compound  symmetry  system  functional  average outward displacement of the defect's nearest neighbors [Å]  maximum change in position of a host atom [Å]
TaNbO5  Pm  neutral O vacancy (V_O) (next to 2 Ta), supercell of 28 atoms  DFT-PBEsol  0.071  0.294
Hf3InN4  Pm-3m  neutral Hf vacancy, 32-atom cell  DFT-PBEsol  0.089  0.165
Heusler TiFe2Sn  Fm-3m  neutral Fe antisite on the Sn site (Fe_Sn), supercell of 32 atoms  DFT-PBE  -0.089  0.089
Fe2CoNi  P4/mmm  neutral Ni antisite on the Co site (Ni_Co), supercell of 32 atoms  DFT-PBEsol  0.001  0.050
scheelite-type lutetium vanadate  -  neutral O vacancy (Vac_O), supercell of 24 atoms  DFT-PBE  0.107  0.253
SiO2 (silicon dioxide)  I4/mcm  neutral Si vacancy (V_Si), supercell of 24 atoms  rev-vdW-DF2  0.067  0.076
CdZnSSe  P3m1  neutral Zn vacancy (V_Zn), -1.5% biaxial strain in the (0001) plane of the ordered structure, 36-atom supercell  DFT (LDA)  -0.090  0.309
TiNbO4  I-4m2  neutral Ti vacancy (V_Ti), supercell of 30 atoms  DFT-PBE  0.182  0.202